Computed values

crystal & symmetry & system & functional & remark & substitutional energy [eV] \\
\hline
MgCd2SeTe2 & Imm2 & Al dopant on a Cd site (next to 2 Se and 2 Te), 1 in 10 & r2SCAN+D3(BJ)+SOC & doubtful: it includes the strain energy of another functional's geometry & 1.06 \\